r2SCAN+D4 gives CsNaI₂ (P4/nmm) (remark: without LO-TO splitting) a highest-frequency Γ mode without LO–TO splitting of 188 cm^-1.

PET-OMat-S (machine-learned potential) predicts that Ag₁₀InSn (C2/m) ((001) plane strained biaxially by -3%) (remark: without LO-TO splitting) has a highest-frequency Γ mode without LO–TO splitting of 156 cm^-1.

HSE06 predicts that SrTiPt₂Ga (I-4m2) (remark: without LO-TO splitting) has a highest-frequency Γ mode without LO–TO splitting of 240 cm^-1.

SevenNet-0 (machine-learned potential) predicts that InGa₂AlSb₄ (I-42m) (remark: without LO-TO splitting) has a highest-frequency Γ mode without LO–TO splitting of 283 cm^-1.

r2SCAN gives Nb₂W (I4/mmm) (remark: without LO-TO splitting) a highest-frequency Γ mode without LO–TO splitting of 232 cm^-1.

r2SCAN gives In₇P₄Sb₃ (R3m) (remark: without LO-TO splitting) a highest-frequency Γ mode without LO–TO splitting of 315 cm^-1.

HSE06 gives Li₄TiS₄ (I-42m) (remark: without LO-TO splitting) a highest-frequency Γ mode without LO–TO splitting of 503 cm^-1.

PET-OMat-S+D3(BJ) (machine-learned potential) predicts that Rb₂PdH₆ (Fm-3m) (remark: without LO-TO splitting) has a highest-frequency Γ mode without LO–TO splitting of 1941 cm^-1.

r2SCAN gives Zn₃Ag (Cmmm) (remark: without LO-TO splitting) a highest-frequency Γ mode without LO–TO splitting of 198 cm^-1.

MACE-MPA-0 (machine-learned potential) predicts that Ti₄PAsBiSb (P2/m) (remark: without LO-TO splitting) has a highest-frequency Γ mode without LO–TO splitting of 393 cm^-1.

PBEsol predicts that Ta₂AgPdAl₂ (C2/m) (lattice fixed to that of Ta₂CuPdAl₂) (remark: without LO-TO splitting) has a highest-frequency Γ mode without LO–TO splitting of 520 cm^-1.

HSE06 gives Cs₂Li₃At₅ (C2/m) (+3.6% biaxial (100) strain at constant perpendicular cell length) (remark: without LO-TO splitting) a highest-frequency Γ mode without LO–TO splitting of 272 cm^-1.

SevenNet-l3i5 (machine-learned potential) gives K2CaCdBiSb (I212121) (remark: without LO-TO splitting) a highest-frequency Γ mode without LO–TO splitting of 188 cm^-1.

r2SCAN gives Hf3CO2 (Immm) (remark: without LO-TO splitting) a highest-frequency Γ mode without LO–TO splitting of 713 cm^-1.

PBEsol gives BaNiO₂ (Cmcm) (+2.4% [001]/[010] shear strain) (remark: without LO-TO splitting) a highest-frequency Γ mode without LO–TO splitting of 597 cm^-1.

r2SCAN predicts that hexagonal InGaO3 (P63/mmc) (remark: without LO-TO splitting) has a highest-frequency Γ mode without LO–TO splitting of 675 cm^-1.